Calculated properties

amorphous InGaZnO4 (cooled at 3 K/ps), Zn atom (bonded to 4 O; 2.81 Å from the defect) at interstitial H (charge -1; as a hydroxyl; nearest metals Ga at 2.4 Å, Zn at 2.5 Å, Ga at 2.5 Å, Zn at 2.7 Å and Zn at 2.8 Å) by r2SCAN (remark: not checked against measurements; a learned potential made the glass; it may ionize in a larger cell; metals trap two of the electrons, and in HSE06 such forms are almost never as stable as charge +1; includes a lasting rearrangement of the glass; without the cell's charged background, about 0.2 eV higher per unit of positive charge; with the core hole its sign may differ) -> initial-state Zn 1s binding-energy shift (relative to its element's mean in the defect-free film) 0.10 eV, initial-state Zn 1s binding-energy shift (relative to the same atom without the defect) 0.02 eV
bare Ru(0001), surface Ru atom (bonded to 9 Ru, and to Ru of the adsorbate; level with the adsorbate-free surface's top heavy atom; one of 3 alike) beside the adsorbed product of the step RuCp2 → Ru(C5H5)* + C5H5*, coverage 0.99 per nm² by PBEsol ΔSCF on r2SCAN+rVV10 geometries (remark: its lab check passed, but had no case like this; the product may have lower forms) -> core-level Ru 3d5/2 binding energy (from the Fermi level, calibrated to one measured line) 279.85 eV, core-level Ru 3d5/2 binding-energy shift (relative to the substrate's own line) -0.14 eV
densified vitreous SiO$_2$, one Cl2 molecule, guest in the most stable position of one cell, its centre 2.48 Å from the nearest atom of the empty glass, nearest guest–host pair Cl–O at 2.78 Å by rev-vdW-DF2 on r2SCAN+rVV10 geometries (remark: not checked against measurements; the glass is a bond-switching model; for the intact gas, which may also react with the glass) -> solution energy (from the free gas, negative if bound) 0.47 eV
otherwise H-passivated Si(001)-2×1 surface with non-rebonded SB steps, reaction SiHCl3(g) → SiHCl2* + Cl* (dissociative adsorption) at two neighbouring atoms of a step's edge (bare Si and bare Si), in-plane supercell area 4.73 nm² by transition-state theory on r2SCAN+rVV10 (remark: this method missed its lab check on barriers; a higher saddle may lie on the way; a spin crossing wasn't calculated) -> log10 of the rate of crossing the barrier in s⁻¹ (from the gas at 1 Torr, per free site, 400 °C) -1.4, log10 of the rate of crossing the barrier in s⁻¹ (from the gas at 1 Torr, per free site, 600 °C) -0.7, log10 of the rate of crossing the barrier in s⁻¹ (from the gas at 1 Torr, per free site, 800 °C) -0.3, log10 of the rate of crossing the barrier in s⁻¹ (from the gas at 1 Torr, per free site, 1000 °C) 0.0, log10 of the rate constant of crossing the barrier in s⁻¹ (from the adsorbed state, 400 °C) 7.1, log10 of the rate constant of crossing the barrier in s⁻¹ (from the adsorbed state, 600 °C) 8.2
Pca2_1 HfO$_2$ (101) slab in vacuum (8 cation layers), polar axis c, in-plane lattice relaxed, with areas as cut, with 1 × (OH⁻ added on the positive face and H⁺ added on the negative face) per 36 Å² cell by r2SCAN on r2SCAN+rVV10 geometries (remark: not checked against measurements) -> surface energy (mean of both faces, relative to the crystal and free H2O at 0 K) 1.3 J/m², energy relative to the bulk monoclinic (P21/c) phase and free H2O at 0 K 420.5 meV per cation, energy of the crystal that it was cut from relative to the bulk monoclinic (P21/c) phase 61.7 meV per cation
gaseous Zn(O2CH), name: (formato)zinc by ωB97M-V//ωB97X-D3(BJ) -> Zn 4s share of the extra electron's orbital in the rearranged anion 71 %, O 2p share of the extra electron's orbital in the rearranged anion 17 %, share of the extra electron's orbital in the rearranged anion that lies outside the free atoms' occupied shells 8 %, root-mean-square radius of the extra electron's orbital in the rearranged anion 2.0 Å
elementary step *Al(CH$_3$CH(CH$_2$)CH$_3$)2Cl → *Al(CH$_3$CH(CH$_2$)CH$_3$)2 + *Cl over the Al-terminated RuAl (100) facet by harmonic transition-state theory on optB88-vdW//rev-vdW-DF2 (remark: the same calculation in rev-vdW-DF2 missed its lab check on barriers) -> log10 of the forward rate constant in s⁻¹ (200 °C) 8.2, log10 of the forward rate constant in s⁻¹ (300 °C) 9.0, log10 of the forward rate constant in s⁻¹ (400 °C) 9.6, log10 of the backward rate constant in s⁻¹ (300 °C, per site at unit coverages) 12.0, log10 of the reaction probability per collision from the gas (300 °C) 0.0
clean AlN(0001) 2x2, Al adatom model, reaction C3H8(g) → CH(CH3)2* + H* (dissociative adsorption; CH(CH3)2 goes to the Al rest atom and H to the Al adatom) at an adatom and the nearest rest atom (bare Al and bare Al), in-plane supercell area 1.00 nm² by rev-vdW-DF2//r2SCAN+rVV10 (remark: r2SCAN+rVV10 missed its lab check on barriers) -> activation barrier (from the adsorbed state) 1.01 eV, transition-state energy (relative to the separated reactants) 0.76 eV, reverse barrier 1.24 eV, overall barrier (largest rise from any state to a later one) 1.01 eV
Si substituting for Al at the (112)[1$\bar{1}$0] symmetric tilt grain boundary in θ-CuAl$_2$, number of solute atoms per unit GB area = 1.21 nm⁻² by r2SCAN (remark: may include another fault beside the boundary; a lower structure may exist) -> shortest Si-Cu distance 2.36 Å, shortest Si-Al distance 2.55 Å, expansion normal to the boundary, relative to the clean one -0.02 Å
aqueous Si-O scission with the H$_3$PO$_4$/H$_3$O⁺ pair as the etchant (Si(OH)$_3$-OSi(OH)$_3$ cluster for SiO$_2$), 3 more waters included explicitly, 1 mol dm⁻³ etchant with its components already associated, proceeds associatively by ωB97M-V/SMD//B3LYP-D4 (remark: this method missed its lab check) -> Gibbs energy barrier at 25 °C (largest rise from the reactants or any minimum reached first) 65.2 kJ/mol, log10 of the Eyring rate per bond in s⁻¹ (25 °C, 1 mol/L of preassociated etchant) 1.4
removal of NH$_2$ from gaseous MoO(NH$_2$) to leave MoO by CCSD(T)//ωB97X-D3(BJ) (remark: not checked against measurements; some of this molecule's thresholds have a large triples correction) -> bond dissociation energy at 0 K 4.05 eV
bare Pt(111), full inhibitor layer of butanal (bound by butanal → C4H7O* + ½ H2), 1.67 nm² cell, 5.4 molecules per nm² by r2SCAN+rVV10 -> mean length of the C-Pt bonds to the surface 1.96 Å, mean length of the O-Pt bonds to the surface 2.26 Å, mean Bader charge of a molecule's largest adsorbed fragment -0.07 e, change in the cell's dipole moment from the uninhibited surface (positive if its positive end points outward) 1.63 e Å
NH$_3$(a) → NH$_2$(a) + H(a) on the Mo(110) surface with a preadsorbed oxygen density of 10.7 atoms/nm², slab cell with a surface area of 1.12 nm² by r2SCAN+rVV10//rev-vdW-DF2 (remark: not checked against measurements; the layer rearranges into a lower form than its reference; the layer has a lower arrangement that the search missed) -> reaction energy (each species adsorbed separately) -0.40 eV
amorphous In-Zn oxide (In:Zn = 1:1), Zn atom (bonded to 4 O; 2.71 Å from the defect) at an O vacancy holding one H (charge +1; as H on metal; the missing O was bonded to 1 In and 3 Zn; nearest metals Zn at 1.9 Å, Zn at 2.0 Å, Zn at 2.1 Å, Zn at 2.7 Å and In at 3.0 Å) by r2SCAN (remark: such values missed their lab check; a learned potential made the glass; includes a lasting rearrangement of the glass; the sign means little, as η is near 1) -> quadrupole coupling C_Q of ⁶⁷Zn -19.6 MHz, field-gradient asymmetry η 0.92
self-adatom on the (100) surface of face-centered cubic rhodium, bulk-truncated surface by r2SCAN (remark: not checked against measurements; may include the magnetism of the slab's underside; uses lower magnetic states in which it wasn't relaxed) -> Vineyard attempt frequency 2.7 THz, magnitude of the saddle's imaginary frequency 2.3 THz
Re$_2$C in P6$_3$/mmc by r2SCAN + Boltzmann transport (remark: this method missed its lab check) -> electron mean free path at 295 K, as ρλ over the phonon-limited resistivity (along a) 14.6 nm, electron mean free path at 295 K, as ρλ over the phonon-limited resistivity (along c) 15.4 nm, current-weighted electron mean free path at 295 K (along a) 14.9 nm, current-weighted electron mean free path at 295 K (along c) 16.2 nm
iridium in Fm$\bar{3}$m, B step (close-packed, with a triangular microfacet) on the (111) surface, unreconstructed monatomic step, vicinal (775) surface, terrace width 14.9 Å, Ir atom with coordination number 7 (cutoff 3.25 Å) by PBEsol -> outward displacement from the bulk site (normal to the vicinal surface) -0.12 Å, mean change in its bond lengths from the bulk -2.3 %, centre of its occupied d states (relative to the Fermi level) -2.91 eV
a-InGaZnO (In:Ga:Zn = 5:1:3), O atom (bonded to 2 In and 1 Ga; 3.14 Å from the defect) at interstitial H (charge -1; as H on metal; nearest metals In at 1.8 Å, Zn at 1.9 Å, In at 2.3 Å, Ga at 2.5 Å and Zn at 3.4 Å) by r2SCAN (remark: not checked against measurements; a learned potential made the glass; usually not the lowest form at this charge; without the cell's charged background, about 0.2 eV higher per unit of positive charge; with the core hole its sign may differ) -> initial-state O 1s binding-energy shift (relative to its element's mean in the defect-free film) 0.14 eV, initial-state O 1s binding-energy shift (relative to the same atom without the defect) -0.07 eV
the reaction CH3C(O)O* → CH3CO* + O* on Cu(111) by rev-vdW-DF2 (remark: not checked against measurements) -> reaction energy (each species adsorbed separately) 1.58 eV
a-HfO$_2$ between two TaN(001) contacts, Hf atom (bonded to 7 O at 1.98 to 2.62 Å; 3.5 Å into the amorphous HfO2 from the electrode's outer plane) in a stack by r2SCAN ΔSCF (remark: atoms' shifts narrowly missed their lab check; one small model of the interface; a final state screened by an electron from the metal, up to 1 eV under the poorly screened one; the oxide's binding energies are probably too high) -> difference of the Hf 4f binding energy from that of gaseous HfF4 (the solid's counted from the Fermi level, and the gas's from the vacuum level) -7.93 eV
near-interfacial O vacancy in the am-Al$_2$O$_3$/ZnO(11$\bar{2}$0) heterostructure, 0.5 Å into the amorphous Al2O3 from interface 1, total charge 0, reaction: the O vacancy + H2 → 2 H on its cations by HISS (remark: one path at one site in one model; the products have a lower arrangement; not checked against measurements) -> energy of the final state relative to the neutral site alone and H2 in the gas -0.13 eV
wurtzite AlN with 25% Ca and 25% Ti on the cation sublattice, no applied stress, one SQS realization with cell contents Al$_{24}$Ca$_{12}$Ti$_{12}$N$_{48}$ by r2SCAN+rVV10 -> density 3.337 g/cm³, effective polar phonon frequency (perpendicular to c) 553 cm-1, effective polar phonon frequency (along c) 473 cm-1
initially bare monoclinic ZrO2(-111), after replacing 0.8 O per nm² by S, reaction O(surface) + H2S(g) → S(surface) + H2O(g), 1.33 nm² cell by rev-vdW-DF2//r2SCAN+rVV10 (remark: not checked against measurements) -> mean reaction energy (from zero up to this coverage) -0.36 eV
gas-phase dissociative electron attachment e⁻ + cod → C8H11⁻ (SMILES [CH]1/C=C\CC/C=C\C1) + H, parent molecule: 1,5-cyclooctadiene by CCSD(T)//ωB97X-D3(BJ) (remark: not checked against measurements) -> thermochemical threshold energy at 0 K 3.03 eV